Simulation summary

formula  symmetry  case  theory  result
Y5Ru2Ga  Fmmm  -  HSE12s  density of states within about 0.4 eV of the Fermi level 0.625 states/eV per atom
Sc2WBiO8  Cmmm  -  r2SCAN+SOC  density of states within about 0.4 eV of the Fermi level 0.111 states/eV per atom
MoN (molybdenum mononitride)  P63/mmc  molybdenum-site gallium (GaMo) (site 1 of 2), 1 in 16  DFT (r2SCAN)  density of states within about 0.4 eV of the Fermi level 0.368 states/eV per atom
Y2PtCu4Ga3  P-4m2  neutral antisite platinum on the gallium sublattice (PtGa) (5-fold site), 30-atom cell  BEEF-vdW  density of states within about 0.4 eV of the Fermi level 0.519 states/eV per atom
Ca2MgPt7P3  I-4m2  neutral Pt vacancy (site 4 of 4), 26-atom cell  HSE12  density of states within about 0.4 eV of the Fermi level 0.287 states/eV per atom
NbPt8  I4/mmm  neutral vacant platinum site (VPt) (next to 1 Nb and 11 Pt), 27-atom cell  DFT (r2SCAN)  density of states within about 0.4 eV of the Fermi level 0.748 states/eV per atom
L12 Fe3Ge  -  iron-site iridium (IrFe), 1 in 24  DFT (r2SCAN)  density of states within about 0.4 eV of the Fermi level 0.524 states/eV per atom; spin polarisation near the Fermi level -6.99 %; largest spin moment on one atom 2.812 μB
Zr3Fe2Cu  P4/mmm  -  N12  density of states within about 0.4 eV of the Fermi level 0.845 states/eV per atom